Simulation summary

A surface Ru atom (bonded to H and 9 Ru; 1.2 Å below the adsorbate-free surface's top heavy atom) beside intact adsorbed SiH2(NHtBu)2 on Ru(0001), with a quarter layer of O in hcp hollows (2×2) (coverage 0.57 per nm²) was studied in RPBE ΔSCF on r2SCAN+rVV10 geometries (remark: its lab check passed, but had no case like this; at best metastable, as a reacted form is lower), where its core-level Ru 3d5/2 binding energy (from the Fermi level, calibrated to one measured line) equals 279.62 eV and its core-level Ru 3d5/2 binding-energy shift (relative to the substrate's own line) equals -0.37 eV.